Simulation summary

amorphous Ta-Y-O (cation ratio Ta:Y = 50:50) by r2SCAN+rVV10 (remark: a learned potential made the glass) => harmonic phonon specific heat at 100 K 0.148 J/g·K, harmonic phonon specific heat at 150 K 0.218 J/g·K, harmonic phonon specific heat at 200 K 0.272 J/g·K, harmonic phonon specific heat at 250 K 0.312 J/g·K, harmonic phonon specific heat at room temperature 0.341 J/g·K, harmonic phonon specific heat at 400 K 0.378 J/g·K
amorphous Nb63Si24La13 oxide by r2SCAN+rVV10 (remark: a learned potential made the glass; this method failed its lab check; its conductivities tend to be low) => Allen–Feldman (AF) thermal conductivity at room temperature 0.658 W/(m·K), thermal diffusivity κ/(ρc) at room temperature 0.330 mm²/s
amorphous Ge40Se52Te8 by r2SCAN+rVV10 (remark: a learned potential made the glass) => harmonic phonon specific heat at 500 K 0.305 J/g·K, harmonic phonon specific heat at 600 K 0.306 J/g·K
amorphous Al-Si-O (cation ratio Al:Si = 52:48) by hybrid DFT (HSE06) (remark: a learned potential made the glass) => calculated E_g including tail states 5.631 eV